Compound, Symmetry, Functional, Result
Zr4Cu3Au, Pmm2, r2SCAN, EFG tensor eigenvalue Vzz for Au 35.0 ×10²¹ V/m²; asymmetry parameter of the electric field gradient at Au 0.14; modulus of the gold nuclear quadrupole coupling e²Qq/h 463 MHz; maximum gold nuclear quadrupole resonance (NQR) frequency 232 MHz
RbBa2OsO6, P21/c, r2SCAN, EFG tensor eigenvalue Vzz for Os 20.4 ×10²¹ V/m²; asymmetry parameter of the electric field gradient at Os 0.43; modulus of the osmium nuclear quadrupole coupling e²Qq/h 424 MHz; maximum osmium nuclear quadrupole resonance (NQR) frequency 218 MHz
Sr4IrPd, C2/c, r2SCAN, EFG tensor eigenvalue Vzz for Ir -19.5 ×10²¹ V/m²; asymmetry parameter of the electric field gradient at Ir 0.34; modulus of the iridium nuclear quadrupole coupling e²Qq/h 385 MHz; maximum iridium nuclear quadrupole resonance (NQR) frequency 196 MHz
Hg2GeI6, C2/m, r2SCAN+rVV10, EFG tensor eigenvalue Vzz for Hg -11.7 ×10²¹ V/m²; asymmetry parameter of the electric field gradient at Hg 0.96; modulus of the mercury nuclear quadrupole coupling e²Qq/h 110 MHz; maximum mercury nuclear quadrupole resonance (NQR) frequency 62.6 MHz
Ba3Sr2Au2, C2/m, r2SCAN, EFG tensor eigenvalue Vzz for Au 5.67 ×10²¹ V/m²; asymmetry parameter of the electric field gradient at Au 0.66
TaNbIrPt, Pmmm, r2SCAN, EFG tensor eigenvalue Vzz for Ta -2.22 ×10²¹ V/m²; asymmetry parameter of the electric field gradient at Ta 0.76; modulus of the tantalum nuclear quadrupole coupling e²Qq/h 170 MHz; maximum tantalum nuclear quadrupole resonance (NQR) frequency 34.2 MHz; asymmetry parameter of the electric field gradient at Nb 0.32
BaAuVTe3, P21/m, r2SCAN+rVV10, EFG tensor eigenvalue Vzz for Au -15.8 ×10²¹ V/m²; asymmetry parameter of the electric field gradient at Au 0.31
WMnRhIr, Pmmm, r2SCAN, EFG tensor eigenvalue Vzz for W 2.64 ×10²¹ V/m²; asymmetry parameter of the electric field gradient at W 0.32; asymmetry parameter of the electric field gradient at Mn 0.04